Computed values

YbCuW2O8 in P2/c, (010) surface, ending in 4 O over Yb
functional: DFT-r2SCAN
moment within spheres of topmost atoms (Yb): 0.63 μB

EuCuOSe in P4/nmm, (102) surface, ending in CuO over Se
functional: DFT-r2SCAN
moment within spheres of topmost atoms (Eu): 6.17 μB

C1b MnAuSb, (110) slab, MnAuSb termination above MnAuSb
functional: DFT-r2SCAN
moment within spheres of topmost atoms (Mn): 4.24 μB

orthorhombic UAu₂Al in Pnma, (010) slab, half a layer of UAl termination above Au
functional: DFT-r2SCAN
moment within spheres of topmost atoms (U): 2.78 μB

orthorhombic Cs₂Mn₃Te₄ in Ibam, (011) slab, Mn termination above Te
functional: r²SCAN+rVV10
moment within spheres of topmost atoms (Mn): 4.32 μB

orthorhombic NbMnP in Pnma, (001) slab, Mn termination above P
functional: DFT-r2SCAN
moment within spheres of topmost atoms (Mn): 3.96 μB

Fe2Ga3 in P-3m1, (11-20) surface, ending in Fe2Ga3 over Fe2Ga3
functional: DFT-r2SCAN
moment within spheres of topmost atoms (Fe): 2.67 μB

orthorhombic Ag₂CuF₄ in Cmmm, (201) slab, F termination above Ag₂CuF₂
functional: DFT-r2SCAN
moment within spheres of topmost atoms (Cu): 0.74 μB

orthorhombic LiEuSb in Pnma, (101) slab, Li termination above Sb
functional: r²SCAN+rVV10
moment within spheres of topmost atoms (Eu): 6.89 μB

monoclinic BaMnB₂O₅ in P2₁/c, (111̄) slab, half a layer of Ba termination above O
functional: r²SCAN+U
moment within spheres of topmost atoms (Mn): 4.03 μB

TbCo2In in Pmma, (001) surface, ending in In over Tb
functional: DFT-r2SCAN
remark: 4f moments left out
moment within spheres of topmost atoms (Co): 1.78 μB

K3Cu2F7 in I4/mmm, (001) surface, ending in F over K
functional: DFT-r2SCAN
moment within spheres of topmost atoms (Cu): 0.75 μB

MgV4O10 in P-1, (001) surface, ending in O over V
functional: r²SCAN+U
moment within spheres of topmost atoms (V): 0.02 μB

hexagonal Co₅Ni in P6̄2m, (101̄0) slab, 2 Co termination above CoNi
functional: DFT-r2SCAN
moment within spheres of topmost atoms (Co): 2.12 μB
moment within spheres of topmost atoms (Ni): 0.79 μB

cubic Y₂MnSe₄ in Fd3̄m, (111) slab, half a layer of Y termination above Mn
functional: r²SCAN+rVV10
moment within spheres of topmost atoms (Mn): 4.25 μB

trigonal NiCoAsO₆ in P3̄1c, (101̄0) slab, CoO₂ (out of CoAsO₄) termination above AsO₂ (out of CoAsO₄) and Ni₂O₄
functional: DFT-r2SCAN
moment within spheres of topmost atoms (Co): 1.96 μB
moment within spheres of topmost atoms (Ni): 1.72 μB

rhombohedral MnTi₄(PO₄)₆ in R3̄, (011̄2) slab, P termination above 2 O
functional: r²SCAN+U
moment within spheres of topmost atoms (Mn): 4.12 μB

hexagonal La₃CoGaS₇ in P6₃, (101̄0) slab, S termination above S and La
functional: DFT-r2SCAN
moment within spheres of topmost atoms (Co): 2.38 μB

pyrochlore Mn₂Sc₂O₇, (110) slab, half a layer of O termination above half a layer of MnSc, half a layer of O and MnScO₃
functional: r²SCAN+U
moment within spheres of topmost atoms (Mn): 2.58 μB

orthorhombic CoNiSi in Pnma, (013) slab, CoNiSi termination above CoNiSi
functional: DFT-r2SCAN
moment within spheres of topmost atoms (Co): 1.69 μB

α-manganese(II) molybdate in C2/m, (010) slab, 2 O (out of 6 O) termination above Mn, half a layer of Mo, 4 O (out of 6 O) and Mn₂Mo₂O₄
functional: r²SCAN+U
moment within spheres of topmost atoms (Mn): 4.05 μB

triclinic Mn₃Sb₄(N₂H₄)₂(OH)₂S₈ in P1̄, (010) slab, Mn termination above HS
functional: r²SCAN+rVV10
moment within spheres of topmost atoms (Mn): 3.73 μB

rhombohedral CaCrF₆ in R3̄, (011̄2) slab, F termination above 2 F
functional: r²SCAN+U
moment within spheres of topmost atoms (Cr): 1.58 μB

triclinic Gd₂Cu(SO₄)₂(TeO₃)₂ in P1̄, (010) slab, O termination above O and GdSO₂Te
functional: DFT-r2SCAN
moment within spheres of topmost atoms (Gd): 6.86 μB
moment within spheres of topmost atoms (Cu): 0.69 μB